Simulation summary

| Formula | Space group | Case | Functional | Result | lab value |
|---|---|---|---|---|---|
| Al1 Gd3 O1 | P4/mbm, #127 | - | DFT-r2SCAN | ρ 7.71 g/cm3; E_hull (compound itself excluded from the hull) 22 meV/atom; E_coh per atom 5.12 eV/atom; N(EF) 0.37 per eV per atom | - |
| Ga1 La2 Ni1 Si2 | Imm2, #44 | - | DFT-r2SCAN | ρ 5.94 g/cm3; E_hull (compound itself excluded from the hull) 43 meV/atom; E_coh per atom 4.91 eV/atom; N(EF) 0.49 per eV per atom | - |
| Lu4Zr3O12 | P-1 | - | DFT-r2SCAN | ρ 8.00 g/cm3; E_hull (compound itself excluded from the hull) -18 meV/atom; E_coh per atom 7.43 eV/atom | - |
| Ti3 W1 | P2_1/m, #11 | - | DFT-r2SCAN | ρ 8.09 g/cm3; E_hull (compound itself excluded from the hull) 69 meV/atom; E_coh per atom 5.46 eV/atom; N(EF) 1.42 per eV per atom | - |
| Tb16ZnP15 | Im-3m | - | DFT-r2SCAN | ρ 6.88 g/cm3; E_hull (compound itself excluded from the hull) 29 meV/atom; N(EF) 0.27 per eV per atom | - |
| Ti4InN | C2/m | - | DFT-r2SCAN | ρ 5.74 g/cm3; E_hull (compound itself excluded from the hull) 71 meV/atom; E_coh per atom 5.11 eV/atom; N(EF) 0.71 per eV per atom | - |
| Nb7Rh6 | R-3m | - | DFT-r2SCAN | ρ 10.04 g/cm3; E_hull (compound itself excluded from the hull) 18 meV/atom; E_coh per atom 6.39 eV/atom; N(EF) 0.88 per eV per atom | - |
| Ba3 O8 P2 | R-3m, #166 | ISPIN = 1 | DFT-r2SCAN | ρ 5.22 g/cm3; E_coh per atom 5.89 eV/atom | Ba3 O8 P2 (R-3m): density = 5.25 g/cm³ |